First-principles data

compound & symmetry & functional & cell volume per atom [Å^3/atom] \\
\hline
monoclinic Pt₂Pd₂Te₆SeS & Cm, #8 & rVV10 & 25 \\